{"formula": "Au5Cu3Sn8", "sg": "P-3m1", "xc": "r2SCAN meta-GGA", "calculated band gap E_g [eV]": 0.00}
{"formula": "ordered Ga0.5Al0.5As", "sg": "C222", "case": "+3% (010) biaxial strain, out-of-plane dimension fixed", "xc": "GGA-PBE", "average nearest-neighbour interatomic distance [Å]": 2.536, "min. As–1NN distance [Å]": 2.532, "longest As–X distance (X = first-shell neighbor) [Å]": 2.549}
{"formula": "GaAl2", "sg": "I4/mmm", "xc": "LAK", "remark": "doubtful", "electronic DOS in a window of about ±0.2 eV centered on the Fermi energy [states/eV per atom]": 0.325}
{"formula": "CaMn2As2", "sg": "P-3m1", "case": "+2% biaxial strain in the (0001) plane, other dimensions held", "xc": "GGA-PBEsol", "net magnetization [μ_B/atom]": 0.00}
{"formula": "ordered Sn0.75Ge0.25", "sg": "P-4m2", "case": "(001) biaxial strain, ε = -2.4%", "xc": "GGA-PBE", "electronic DOS in a window of about ±0.2 eV centered on the Fermi energy [states/eV per atom]": 0.091, "strain energy [meV atom⁻¹]": 8.215, "average in-plane stress (tensile positive) [GPa]": -1.680}
{"formula": "LiScO2", "sg": "P-6m2", "xc": "rigid-ion Morse (force field)", "Voigt–Reuss–Hill shear modulus [GPa]": 51.48, "VRH Young's modulus [GPa]": 139.8, "Poisson's ratio (Hill)": 0.357, "polycrystalline longitudinal sound velocity [km s⁻¹]": 8.756, "isotropic aggregate V_S [km s⁻¹]": 4.123, "Debye temperature from elastic constants [K]": 612.0}
{"formula": "TiCoSi4", "sg": "Amm2", "xc": "SevenNet-l3i5 (machine-learned potential)", "remark": "without LO-TO splitting", "highest optical phonon frequency at Γ [cm-1]": 449}
{"formula": "Zn3P2", "sg": "Pn-3m", "case": "P = 1.5 GPa", "xc": "PBE+D3(BJ)", "remark": "doubtful", "electronic DOS in a window of about ±0.2 eV centered on the Fermi energy [states/eV per atom]": 0.121}
{"formula": "ZnS", "sg": "P3m1", "case": "(0001) biaxial strain, ε = -1.2%", "experiment": "unstrained ZnS (phase not stated): electron mass = 0.28 m_e (at Γ)", "xc": "GGA-PBE", "average electron effective mass [mₑ]": 0.17}
{"formula": "WC-type MoP", "xc": "revPBE", "formation energy from the elements [eV per atom]": -0.66}
{"formula": "RuRhAl2", "sg": "P4/mmm", "case": "+2% axial strain in the [110] direction", "xc": "MACE-MPA-0 (machine-learned potential)", "remark": "without LO-TO splitting", "highest optical phonon frequency at Γ [cm-1]": 353}
{"formula": "ordered Sn0.5Si0.5O2", "sg": "I41md", "case": "(001) biaxial strain, ε = -1.2%", "xc": "r2SCAN meta-GGA", "out-of-plane strain normal to (001) [%]": 0.673}